Calculated properties

Mo(110), with half a layer of O in threefold hollows (2×1), surface Mo atom (bonded to H, 2 O and 10 Mo; 1.1 Å below the adsorbate-free surface's top heavy atom) beside reacted SiH3(NiPr2) (split into C6H16NSi (on O) and H (on Mo)), coverage 0.89 per nm² by r²SCAN ΔSCF on r²SCAN+rVV10 geometries (remark: its lab check passed, but had no case like this; other products may be lower) => Mo 3d5/2 core-level binding energy relative to E$_F$ (calibrated against one experimental peak) 228.18 eV, Mo 3d5/2 BE shift from the substrate signal 0.28 eV, ΔBE_initial(Mo 3d5/2) vs. substrate peak 0.40 eV, Mo 3d5/2 final-state shift vs. the substrate line -0.12 eV
gaseous hexacarbonylmolybdenum (Mo(CO)6), Mo atom (bonded to 6 C), isolated, in vacuum by r²SCAN ΔSCF on r²SCAN+rVV10 geometries (remark: its lab check passed, but lacked some of these elements; its calibration, in a metal, may not carry over; less sure for a transition metal in a compound) => Mo 3d5/2 core ionization energy (vacuum-level reference, calibrated using one measured peak) 234.85 eV